DFT results

Q: What does HSE06 + SOC give for the In₀.₃₇₅Ga₀.₆₂₅As₀.₅₆₂₅Sb₀.₄₃₇₅/AlSb heterojunction, strained to GaSb (001)?
A: The CBO (second layer relative to the first layer) is 1.014 eV, the VBO (first layer relative to the second layer) is 0.225 eV, the theoretical energy gap of the first layer is 0.216 eV and the theoretical energy gap of the second layer is 1.456 eV.

Q: What does r2SCAN+rVV10 give for Mo(110) on La2SiO5(100) (X1 oxyorthosilicate structure)?
A: The interfacial spacing d is 2.03 angstrom.